First-principles data

When an isolated 1.12 nm thick (110) slab of tungsten (Im-3m) (5-atomic-layer slab, ordered F adsorption on the top side at a coverage of 7 × 10¹⁴ atoms/cm²) is calculated with r2SCAN, the relaxed interlayer spacing (layers 1 and 2 from the top) is 2.176 Å, the relaxed interlayer spacing (layers 2 and 3 from the top) is 2.251 Å and the relaxed interlayer spacing (layers 3 and 4 from the top) is 2.252 Å.